DFT results

We ran RPBE on rescaled r2SCAN geometries on decohesion at a (0001) layer of yttrium atoms substituting for ruthenium in ruthenium (P6₃/mmc, #194) (yttrium sheet concentration 3.95/nm², equivalent to 1 in every 4 primitive planar cells, neutral supercell, split at an interlayer distance of 2.13 Å) (remark: not checked against measurements) and found that its change in unrelaxed cleavage energy per Y atom with respect to the pristine crystal is -1.25 eV, its ideal cleavage strength (rigid separation, estimated at the opening where the r2SCAN stress peaks) is 28.3 GPa and its relative change in cohesive strength vs. the pure crystal (estimated at the r2SCAN peak-stress separation) is -18.8 %.